First-principles data

PET-OMat-S (machine-learned potential) gives tetragonal Hf1 N4 Nb1 Zr2 (I4/mmm) a bulk modulus of 254 GPa.
MACE-MPA-0 (machine-learned potential) gives In2PSb (I-42d) a bulk modulus of 49 GPa.
DFT-PBEsol gives tetragonal P1 Pt5 Si1 (P4/mmm) a bulk modulus of 246 GPa.
DFT-PBEsol gives SrNi2Ga3 (P6/mmm) a bulk modulus of 96 GPa.
DFT-PBEsol gives tetragonal Cu2 Pb1 S4 Zn1 (I$\bar{4}$2m) a bulk modulus of 73 GPa.
PET-OMat-S (machine-learned potential) gives tetragonal Sn1 Ti2 V1 (P4/mmm) a bulk modulus of 115 GPa.
DFT-PBEsol predicts that tetragonal Fe4 V1 (I4/mmm) (remark: doubtful) has a bulk modulus of 212 GPa.
PET-OMat-S (machine-learned potential) predicts that rhombohedral Cd3 Mg1 S7 Zn3 (R3m) has a bulk modulus of 58 GPa.
DFT-PBEsol gives NaIn3P2S2 (P-4m2) a bulk modulus of 47 GPa.
DFT-PBEsol predicts that monoclinic Au2 Ge3 Mg2 Si1 Sr2 (C2) has a bulk modulus of 68 GPa.
DFT (LDA) gives tetragonal Cd1 Hg2 Mg1 Te4 (P$\bar{4}$2m) a bulk modulus of 47 GPa.
DFT-PBEsol gives rhombohedral Ge1 Mg4 Sn1 (R$\bar{3}$m) a bulk modulus of 48 GPa.
PET-OMat-S (machine-learned potential) gives V5Ge (Cmmm) a bulk modulus of 177 GPa.
DFT-PBEsol predicts that Nb2PbC (P63/mmc) has a bulk modulus of 162 GPa.
HISS predicts that SrCa3SiGeO8 (C2) has a bulk modulus of 102 GPa.
DFT-PBEsol predicts that trigonal Ag2 In1 O4 Sc1 (P$\bar{3}$m1) has a bulk modulus of 131 GPa.